Simulation summary

rVV10 gives a (010)-oriented TiVSi₄ surface (space group Amm2) (5.2 Å slab) a density of states N(E) averaged over approximately EF ± 0.2 eV of 0.762 states/eV per atom.
DFT (r2SCAN) gives a (100)-oriented Rb₂PdAgF₆ surface (space group I4/mmm) (12.2 Å slab) a density of states N(E) averaged over approximately EF ± 0.2 eV of 0.351 states/eV per atom.
DFT (PBE) gives a sheet of 2H-TaS2 (space group P63/mmc) (3 layers) a density of states N(E) averaged over approximately EF ± 0.2 eV of 0.743 states/eV per atom.
DFT (PBEsol) gives a (11-20)-oriented EuZn₂PAs surface (space group P3m1) (8.2 Å slab) (remark: doubtful) a density of states N(E) averaged over approximately EF ± 0.2 eV of 0.264 states/eV per atom.
DFT-LDA predicts that a (010)-oriented TaWO₄ surface (space group Cmmm) (14.2 Å slab) has a density of states N(E) averaged over approximately EF ± 0.2 eV of 0.505 states/eV per atom.
DFT-LDA gives TiVGe2Si2 (space group C2) a density of states N(E) averaged over approximately EF ± 0.2 eV of 0.360 states/eV per atom.
DFT (r2SCAN) predicts that the (001) surface of alpha-ZrSi (space group Pnma) (5.3 Å film) has a density of states N(E) averaged over approximately EF ± 0.2 eV of 0.917 states/eV per atom.
DFT (r2SCAN) predicts that potassium (space group Im-3m) has a density of states N(E) averaged over approximately EF ± 0.2 eV of 0.685 states/eV per atom and a mean Fermi speed of 9.033 10⁵ m/s.
DFT-LDA predicts that a sheet of MoSeTe (space group P21/m) (3 layers) has a density of states N(E) averaged over approximately EF ± 0.2 eV of 0.359 states/eV per atom.
DFT (PBEsol) gives the (001) face of white tin (tin) (6.3 Å slab) (remark: doubtful) a density of states N(E) averaged over approximately EF ± 0.2 eV of 0.557 states/eV per atom.
DFT (PBE) predicts that a (010)-oriented ordered NiGe₀.₅Si₀.₅ surface (space group P2₁/m) (3.4 Å slab) (remark: doubtful) has a density of states N(E) averaged over approximately EF ± 0.2 eV of 0.317 states/eV per atom.
DFT (PBE) gives TaRe (space group Cmmm) a density of states N(E) averaged over approximately EF ± 0.2 eV of 0.510 states/eV per atom and a mean Fermi speed of 7.034 10⁵ m/s.
r2SCAN+D3(BJ) gives In₂GaSeS₃ (space group P3m1) a density of states N(E) averaged over approximately EF ± 0.2 eV of 0.424 states/eV per atom.
DFT (r2SCAN) gives a (010)-oriented NbW₃ surface (space group Cmmm) (6.8 Å slab) a density of states N(E) averaged over approximately EF ± 0.2 eV of 0.947 states/eV per atom.
DFT (PBE) predicts that the (100) surface of MoPtNi (space group Imm2) (4.0 Å film) has a density of states N(E) averaged over approximately EF ± 0.2 eV of 1.209 states/eV per atom.
DFT (PBEsol) predicts that the (10-10) surface of HfN (space group P63/mmc) (8.2 Å film) has a density of states N(E) averaged over approximately EF ± 0.2 eV of 0.357 states/eV per atom.